Calculated properties

Pb₂FeNaO₆ (space group R3)
functional: r2SCAN meta-GGA
unit-cell parameter a: 5.453 Å
c-axis length: 15.12 Å
volumetric mass density: 7.536 g/cm³
⟨dNN⟩: 1.988 Å

TiCdNa₂O₄ (space group I4̄)
functional: MS-PBEl
atomic volume: 15.5 Å³ per atom

Mo₅V₃ (space group P4/mmm), -1.5% (001) biaxial strain
functional: DFT (PBEsol)
remark: without LO-TO splitting
ω_max(Γ): 311 cm⁻¹

GaScO₃ (space group Pcca)
functional: MACE-MPA-0+D3(BJ) (machine-learned potential)
atomic volume: 11.7 Å³ per atom